Simulation summary

[r²SCAN+rVV10] PtPdSb6 (C2/m): mean Bader atomic volume of palladium = 20.2 Å³, mean Bader atomic volume of platinum = 23.7 Å³, mean Bader atomic volume of antimony = 27.7 Å³
[DFT-r2SCAN] ordered V2In0.5Al0.5N (P-6m2): mean Bader atomic volume of vanadium = 10.7 Å³, mean Bader atomic volume of indium = 20.6 Å³, mean Bader atomic volume of aluminum = 16.5 Å³, mean Bader atomic volume of nitrogen = 10.0 Å³
[r²SCAN+rVV10] AuCs5P2 (P63/mmc): mean Bader atomic volume of cesium = 39.3 Å³, mean Bader atomic volume of gold = 32.7 Å³, mean Bader atomic volume of phosphorus = 41.2 Å³
[r²SCAN+rVV10] Cd(H2PO4)2·2H2O (P21/c): mean Bader atomic volume of cadmium = 14.5 Å³, mean Bader atomic volume of hydrogen = 1.4 Å³, mean Bader atomic volume of phosphorus = 2.9 Å³, mean Bader atomic volume of oxygen = 16.7 Å³